{"formula": "Al₂Rh", "sg": "P-62m", "case": "(10-10)-oriented surface, 12.3 Å thick", "xc": "HSE", "density of states within about 0.2 eV of the Fermi energy [states/eV per atom]": 0.340}
{"formula": "AlIn₈", "case": "film, in (100) orientation,, about 10 Å thick, with cadmium in place of the outermost indium", "xc": "HSE", "density of states within about 0.2 eV of the Fermi energy [states/eV per atom]": 0.321}
{"formula": "Sn₃Pd₂Ca₃", "sg": "C2/m", "case": "(010)-oriented surface, 4.6 Å thick", "xc": "HSE", "remark": "doubtful", "density of states within about 0.2 eV of the Fermi energy [states/eV per atom]": 0.330}
{"formula": "IrZrBa", "sg": "P4/nmm", "case": "(100)-oriented surface, 11.7 Å thick", "xc": "vdW-DF3-opt1", "density of states within about 0.2 eV of the Fermi energy [states/eV per atom]": 1.232}
{"formula": "Ni₃La₂Ge", "sg": "P-6m2", "xc": "HSE", "density of states within about 0.2 eV of the Fermi energy [states/eV per atom]": 0.427}
{"formula": "Bi₂Y₂Ba₂S", "sg": "I4/mmm", "case": "(100)-oriented surface, 12.9 Å thick", "xc": "rev-vdW-DF2", "density of states within about 0.2 eV of the Fermi energy [states/eV per atom]": 0.935}
{"formula": "BiAu₃Mg₂", "sg": "P4/mmm", "case": "(110)-oriented surface, 9.4 Å thick", "xc": "r²SCAN", "remark": "doubtful", "density of states within about 0.2 eV of the Fermi energy [states/eV per atom]": 0.280}
{"formula": "PdRu₅Zr₆", "sg": "Immm", "case": "(001)-oriented surface, 20.7 Å thick", "xc": "r2SCAN+rVV10", "density of states within about 0.2 eV of the Fermi energy [states/eV per atom]": 0.634}
{"formula": "GaRhLa", "sg": "P4/nmm", "case": "(100)-oriented surface, 6.4 Å thick", "xc": "GGA-PBEsol", "density of states within about 0.2 eV of the Fermi energy [states/eV per atom]": 0.724}
{"formula": "SrPdNiZn", "sg": "R3m", "case": "(11-20) surface, 8.5 Å film", "xc": "DFT-LDA", "density of states within about 0.2 eV of the Fermi energy [states/eV per atom]": 0.467}
{"formula": "Nb₂NiS₆", "sg": "C2/m", "case": "2D form, 1L nanosheet", "xc": "HSE", "density of states within about 0.2 eV of the Fermi energy [states/eV per atom]": 0.097}
{"formula": "Cu₆Pt₂Mn", "sg": "C2/m", "case": "(100)-oriented surface, 21.0 Å thick", "xc": "r²SCAN", "remark": "not the ground state", "density of states within about 0.2 eV of the Fermi energy [states/eV per atom]": 0.342, "spin polarisation of the electronic states near the Fermi level [%]": -4.74, "largest local magnetic moment (spin contribution) [μ_B]": 3.989}
{"formula": "MgAgF4", "sg": "P21/c", "case": "(001) surface, 8.1 Å film", "xc": "r²SCAN", "density of states within about 0.2 eV of the Fermi energy [states/eV per atom]": 0.728}
{"formula": "NbRhAu", "sg": "I4mm", "case": "(110) surface, 4.7 Å film", "xc": "HISS", "density of states within about 0.2 eV of the Fermi energy [states/eV per atom]": 0.508}
{"formula": "ordered Ta₀.₅Nb₀.₅Ge₂", "sg": "C2/m", "case": "(010)-oriented surface, 10.1 Å thick", "xc": "GGA-PBEsol", "density of states within about 0.2 eV of the Fermi energy [states/eV per atom]": 0.561}
{"formula": "FeCu8", "sg": "I4/mmm", "xc": "optB88-vdW", "remark": "not the ground state", "density of states within about 0.2 eV of the Fermi energy [states/eV per atom]": 0.640, "spin polarisation of the electronic states near the Fermi level [%]": -56.42, "largest local magnetic moment (spin contribution) [μ_B]": 2.641}
{"formula": "Ta7Mo", "case": "(100) film, about 9 Å thick ({110} on the underlying cubic axes), with Mn for the outermost Mo", "xc": "r²SCAN", "density of states within about 0.2 eV of the Fermi energy [states/eV per atom]": 1.098}
{"formula": "PdScSi", "sg": "Pnma", "case": "(001)-oriented surface, 7.5 Å thick", "xc": "HSE", "density of states within about 0.2 eV of the Fermi energy [states/eV per atom]": 0.655}
{"formula": "CuSrO₂", "case": "film, in (100) orientation,, approximately 9 Å thick", "xc": "GGA-PBEsol", "density of states within about 0.2 eV of the Fermi energy [states/eV per atom]": 0.255}
{"formula": "Nb₃Hf₂C₂N₃", "sg": "C2/m", "xc": "r²SCAN", "density of states within about 0.2 eV of the Fermi energy [states/eV per atom]": 0.342}
{"formula": "MoSi₂ (molybdenum disilicide)", "case": "film, in (001) orientation,, about 8 Å thick, with germanium in place of the outermost silicon", "xc": "DFT-LDA", "density of states within about 0.2 eV of the Fermi energy [states/eV per atom]": 0.579}
{"formula": "Ag2In", "sg": "Pnma", "case": "(001) surface, 13.2 Å film", "xc": "rev-vdW-DF2", "density of states within about 0.2 eV of the Fermi energy [states/eV per atom]": 0.375}
{"formula": "PdSc", "sg": "Cmcm", "case": "(001)-oriented surface, 8.9 Å thick", "xc": "r2SCAN+D3(BJ)-ATM", "density of states within about 0.2 eV of the Fermi energy [states/eV per atom]": 0.874}
{"formula": "Ga₂In₂N₃As", "sg": "P3m1", "xc": "HSE", "density of states within about 0.2 eV of the Fermi energy [states/eV per atom]": 0.061}
{"formula": "Zr2InAl", "sg": "I4/mmm", "case": "(100) surface, 6.5 Å film", "xc": "r²SCAN", "density of states within about 0.2 eV of the Fermi energy [states/eV per atom]": 0.963}
{"formula": "L10 NiFe", "sg": "P4/mmm", "case": "(110)-oriented surface, 8.7 Å thick", "xc": "PBEsol+SOC", "density of states within about 0.2 eV of the Fermi energy [states/eV per atom]": 0.892, "largest local magnetic moment (spin contribution) [μ_B]": 2.901, "largest magnitude of the atomic orbital moment μL [μ_B]": 0.070}
{"formula": "Sc₂SbTe", "sg": "R3m", "case": "(11-20)-oriented surface, 8.1 Å thick", "xc": "rev-vdW-DF2", "density of states within about 0.2 eV of the Fermi energy [states/eV per atom]": 0.746}
{"formula": "CeRuAsO", "sg": "P4/nmm", "case": "(101) surface, 3.6 Å film", "xc": "GGA-PBEsol", "remark": "doubtful", "density of states within about 0.2 eV of the Fermi energy [states/eV per atom]": 1.724}
{"formula": "SnZr₂", "sg": "P6₃/mmc", "xc": "MS-B86bl", "remark": "doubtful", "density of states within about 0.2 eV of the Fermi energy [states/eV per atom]": 0.366}
{"formula": "VSn2Se6", "sg": "P-31m", "case": "sheet, 2 layers", "xc": "MS0", "remark": "doubtful: the cells may differ in a second way, such as a distortion that only some of them made, so their differences needn't come from the stated change", "density of states within about 0.2 eV of the Fermi energy [states/eV per atom]": 0.238}
{"formula": "ZrHfCN", "sg": "I-4m2", "case": "(100)-oriented surface, 11.5 Å thick", "xc": "GGA-PBEsol", "remark": "doubtful", "density of states within about 0.2 eV of the Fermi energy [states/eV per atom]": 0.213}
{"formula": "GaCa₂Si", "sg": "Amm2", "case": "(110)-oriented surface, 8.9 Å thick", "xc": "HSE", "density of states within about 0.2 eV of the Fermi energy [states/eV per atom]": 0.356}